compound & case & theory & remark & binding energy (positive if bound) relative to 2 separate atoms of interstitial H 7.0 Å into the Si (Fermi level at the VBM of Si) [eV] & binding energy (positive if bound) relative to 2 separate atoms of interstitial H 7.0 Å into the Si (Fermi level at mid-gap of Si) [eV] & binding energy (positive if bound) relative to 2 separate atoms of interstitial H 7.0 Å into the Si (Fermi level at the CBM of Si) [eV] \\
\hline
near-interface V_Si-2H complex at SiO2 on Si(001), model 2 & 2.7 Å from interface 1 on the Si side & HSE & one site in one model; includes a wider rearrangement of the stack; not checked against measurements & 3.10 & 4.30 & 3.50 \\